With r²SCAN, we obtain for GeSnO2Br2 [P4mm] (remark: doubtful: it includes the strain energy of another functional's geometry) an enthalpy of formation of -1.00 eV/atom.
With OFR2, we obtain for Sc6RuSe2 [P-62m] an enthalpy of formation of -0.88 eV/atom.
With r2SCAN-L, we obtain for Sc4RuNi2Zn [R-3m] (remark: doubtful: it includes the strain energy of another functional's geometry) an enthalpy of formation of -0.50 eV/atom.
Calculations on IrRhGe$_{4}$ [P4/mmm, tetragonal] with SCAN yield an enthalpy of formation of -0.39 eV/atom.
With RPA@r2SCAN, we obtain for NaNbS2 [P-6m2] an enthalpy of formation of -1.47 eV/atom.
Calculations on SnP$_{2}$ [Pa-3, cubic] with SevenNet-0 (machine-learned potential) yield an enthalpy of formation of -0.03 eV/atom.
Calculations on Hf$_{5}$NbC$_{3}$ [P31m, trigonal] with PET-OMAD-S (machine-learned potential) yield an enthalpy of formation of -0.69 eV/atom.
With MACE-MPA-0 (machine-learned potential), we obtain for Hf$_{2}$Ti$_{2}$Ge$_{3}$ [C2/m, monoclinic] an enthalpy of formation of -0.47 eV/atom.